1. amorphous InGaZnO4 generated with a cooling rate of 270 K/ps, O atom (bonded to 2 In and 2 Zn; 2.79 Å from the defect) at an O vacancy (charge 0; the missing O was bonded to 1 In, 1 Ga and 2 Zn; nearest metals Ga at 1.5 Å, In at 1.9 Å, Zn at 2.2 Å, Zn at 2.5 Å and In at 3.5 Å): LAK on r2SCAN geometries (remark: such values missed their lab check; a learned potential made the glass) quadrupole coupling C_Q of ¹⁷O 2.20 MHz